Simulation summary

An O atom (bonded to 1 In, 1 Ga and 1 Zn; 3.96 Å from the defect) at an O vacancy (charge 0; the missing O was bonded to 1 In, 1 Ga and 1 Zn; nearest metals Ga at 1.5 Å, Zn at 1.6 Å, In at 2.1 Å, In at 3.2 Å and In at 3.4 Å) in amorphous In-Ga-Zn oxide (In:Ga:Zn = 4:2:3) was studied in LAK on r2SCAN geometries (remark: such values missed their lab check; a learned potential made the glass), where its ¹⁷O quadrupolar coupling constant C_Q equals 5.21 MHz.
Within HSE06 on r2SCAN geometries, an O atom (bonded to 2 Ga and 1 Zn at 1.79 to 1.95 Å) in a-Ga-Zn-O (cation ratio Ga:Zn = 1:1) (pristine, quenched model 1) (remark: such values missed their lab check; a learned potential made the glass) is found to have a ¹⁷O quadrupolar coupling constant C_Q of 5.45 MHz.
An O atom (bonded to 4 In; 3.36 Å from the defect) at an O vacancy (charge +2; the missing O was bonded to 3 In; nearest metals In at 2.2 Å, In at 2.4 Å, In at 2.6 Å, In at 3.2 Å and Zn at 3.3 Å) in a-In-Zn-O (cation ratio In:Zn = 2:1) was studied in DFT (r2SCAN) (remark: such values missed their lab check; a learned potential made the glass), where its ¹⁷O quadrupolar coupling constant C_Q equals 1.01 MHz and its electric field gradient asymmetry parameter equals 0.69.
Within r2SCAN with semicore states, an O atom (bonded to 2 In, 1 Ga and 1 Zn at 1.84 to 2.41 Å) in amorphous In-Ga-Zn-O (In:Ga:Zn = 3:1:2) (pristine, quenched model 4) (remark: such values missed their lab check; a learned potential made the glass) is found to have a ¹⁷O quadrupolar coupling constant C_Q of 2.07 MHz.
An O atom (bonded to 1 In and 2 Zn; 3.54 Å from the defect) at an O vacancy holding one H (charge -1; as H on metal; the missing O was bonded to 2 In and 1 Zn; nearest metals In at 1.4 Å, In at 2.4 Å, Zn at 2.6 Å, Ga at 3.1 Å and In at 3.7 Å) in low-density a-InGaZnO4 model with ρ = 4.75 g·cm⁻³ was studied in LAK on r2SCAN geometries (remark: such values missed their lab check; a learned potential made the glass; metals trap two of the electrons, and in HSE06 such forms are almost never as stable as charge +1), where its ¹⁷O quadrupolar coupling constant C_Q equals -4.24 MHz.
An O atom (bonded to 2 In and 1 Ga; 2.83 Å from the defect) at an O vacancy holding one H (charge +1; as H on metal; the missing O was bonded to 3 In and 1 Zn; nearest metals In at 1.9 Å, In at 2.5 Å, Zn at 2.6 Å, In at 2.7 Å and In at 3.3 Å) in amorphous In-Ga-Zn-O (In:Ga:Zn = 2:1:1) was studied in HSE06 on r2SCAN geometries (remark: such values missed their lab check; a learned potential made the glass; includes a lasting rearrangement of the glass), where its ¹⁷O quadrupolar coupling constant C_Q equals 3.98 MHz.
Within LAK on r2SCAN geometries, an O atom (bonded to 2 Ga and 1 Zn; 3.27 Å from the defect) at an O vacancy (charge +2; the missing O was bonded to 1 In, 1 Ga and 1 Zn; nearest metals Zn at 1.7 Å, Ga at 2.0 Å, In at 2.3 Å, Ga at 2.6 Å and Ga at 2.8 Å) in amorphous In-Ga-Zn-O (In:Ga:Zn = 1:3:2) (remark: such values missed their lab check; a learned potential made the glass) is found to have a ¹⁷O quadrupolar coupling constant C_Q of 4.31 MHz.
Within DFT (r2SCAN), an O atom (neighbours Ga at 1.82 Å (which has 5 O), Ga at 1.83 Å (5 O), Zn at 1.97 Å (4 O); 2.44 Å from the defect) at an O vacancy holding two H (charge 0; as two H on metals; the missing O was bonded to 2 Ga and 2 Zn; nearest metals Zn at 1.8 Å, Ga at 2.0 Å, Ga at 2.1 Å, Zn at 2.3 Å and Ga at 3.3 Å) in a-Ga-Zn-O (cation ratio Ga:Zn = 5:1) (remark: such values missed their lab check; a learned potential made the glass) is found to have a ¹⁷O quadrupolar coupling constant C_Q of 5.20 MHz and an electric field gradient asymmetry parameter of 0.39.
Within LAK on r2SCAN geometries, an O atom (bonded to 2 In and 1 Ga; 2.94 Å from the defect) at an O vacancy (charge +2; the missing O was bonded to 4 In; nearest metals In at 2.4 Å, Ga at 2.4 Å, In at 2.6 Å, In at 2.7 Å and In at 2.7 Å) in amorphous In-Ga-Zn-O (In:Ga:Zn = 3:1:1) (remark: such values missed their lab check; a learned potential made the glass; the structure isn't a minimum in HSE06) is found to have a ¹⁷O quadrupolar coupling constant C_Q of -3.16 MHz.
An O atom (bonded to 3 In and 1 Zn; 3.86 Å from the defect) at interstitial H (charge -1; as H on metal; nearest metals In at 1.7 Å, In at 2.1 Å, In at 3.1 Å, Ga at 3.2 Å and Ga at 3.4 Å) in amorphous In-Ga-Zn oxide (In:Ga:Zn = 4:1:1) was studied in LAK on r2SCAN geometries (remark: such values missed their lab check; a learned potential made the glass; usually not the lowest form at this charge), where its ¹⁷O quadrupolar coupling constant C_Q equals 2.73 MHz.
An O atom (bonded to 2 Ga and 1 Zn; 3.52 Å from the defect) at an O vacancy (charge 0; the missing O was bonded to 3 Ga; nearest metals Ga at 1.4 Å, Ga at 1.6 Å, Ga at 2.3 Å, Zn at 3.2 Å and Ga at 3.3 Å) in amorphous Ga-Zn oxide (Ga:Zn = 2:1) was studied in HSE06 on r2SCAN geometries (remark: such values missed their lab check; a learned potential made the glass), where its ¹⁷O quadrupolar coupling constant C_Q equals 6.27 MHz.
An O atom (neighbours Ga at 1.83 Å (which has 4 O), Ga at 1.85 Å (3 O); 2.67 Å from the defect) at interstitial H (charge -1; as H on metal; nearest metals Ga at 1.5 Å, Ga at 2.7 Å, In at 2.8 Å, Ga at 3.0 Å and Ga at 3.0 Å) in amorphous In-Ga-Zn-O (In:Ga:Zn = 1:2:1) was studied in DFT (r2SCAN) (remark: such values missed their lab check; a learned potential made the glass; usually not the lowest form at this charge; includes a lasting rearrangement of the glass; the sign means little, as η is near 1), where its ¹⁷O quadrupolar coupling constant C_Q equals -4.63 MHz and its electric field gradient asymmetry parameter equals 1.